the gas-phase reaction Mg(NMe2)2 + NH3 → Mg(NH2)(NMe2) + HNMe2 by ωB97M(2)//PBE0-D3(BJ) (remark: not checked against measurements) → reaction enthalpy at 298 K -11.3 kJ/mol
Ni2LaSi in R-3m, No. 166, r2SCAN structure by DFT-PBEsol → ballistic conductance per area (across the (0001) plane) 0.407 ×10¹⁵ S/m², ballistic conductance per area (across the (10-10) plane) 0.784 ×10¹⁵ S/m², ballistic conductance per area (across the (11-20) plane) 0.765 ×10¹⁵ S/m², ballistic conductance per area (across the (10-11) plane) 0.785 ×10¹⁵ S/m²
perovskite-type SrTiO3 in which zirconium replaces 1 of the titanium atoms in 4 formula units, (110) film at -2% biaxial strain, space group P1 by DFT-PBEsol (remark: not checked against measurements; for one orientation of the dopants) → computed band gap 2.42 eV
aqueous [PtCl2(OH)3(H2O)]⁻/[PtCl2(OH)(H2O)]⁻ redox couple (reduction consumes 2 H⁺ and 2 e⁻ and releases 2 H2O) by ωB97M-V/C-PCM//B3LYP-D4 with no outer waters (remark: the same calculation in ωB97M-V/SMD missed its lab check) → standard reduction potential vs SHE 1.19 V